Simulation summary

compound  system  method  remark  result
polar o-phase (Pca21) Hf0.5Zr0.5O2 (011) film with 8 layers of metal ions and vacuum on both sides  spontaneous polarization along c, Hf/Zr/Hf/Zr plane sequence, top and bottom surfaces each with 3 NH3 added per 37 Å²  r²SCAN+rVV10  not checked against measurements  polar displacement at the film center normalized to the bulk value (along the bulk polar direction) 66 %; magnitude of the in-plane cation–anion polar displacement at the film center 0.204 angstrom; u_cation − u_anion at the slab center, projected on the normal pointing to the positive face 0.067 angstrom
polar o-phase (Pca21) HfO2 (100) film with 6 layers of metal ions and vacuum on both sides  bulk P along [001], H2O surface density of 4 per 25 Å² on each of the two faces  r²SCAN+rVV10  not checked against measurements  polar displacement at the film center normalized to the bulk value (along the bulk polar direction) 100 %; magnitude of the in-plane cation–anion polar displacement at the film center 0.289 angstrom; out-of-plane polar displacement of cations relative to anions at the film centre (magnitude) 0.000 angstrom
a free-standing (101) film of 12 cation layers cut from polar orthorhombic (Pca21) ZrO2  polar axis c, 1×2 cell, with 1 × (O²⁻ added on the positive face and O²⁻ taken off on the negative face) per 74 Å² cell  r²SCAN+rVV10  not checked against measurements  polar displacement at the film center normalized to the bulk value (along the bulk polar direction) 105 %; magnitude of the in-plane cation–anion polar displacement at the film center 0.208 angstrom; u_cation − u_anion at the slab center, projected on the normal pointing to the positive face 0.223 angstrom